hybrid DFT (HSE06) gives vanadium (V, which isn't a vacancy) on Si's site next to interstitial C in 4H-SiC (space group P63mc) (4H polytype, charge 0, spin 1/2, on the quasi-cubic site of Si, about Cs symmetry, nucleus: C with 1 C at 1.34 Å, 1 Si at 1.75 Å and 1 V at 1.87 Å, part of the defect, 1.87 Å from the atom with the most spin) a principal ¹³C hyperfine value (smallest in size) of 9.77 MHz, a principal ¹³C hyperfine value (middle in size) of -11.6 MHz, a principal ¹³C hyperfine value (largest in size) of -16.6 MHz and a core-polarization part of the isotropic ¹³C hyperfine coupling of -6.92 MHz.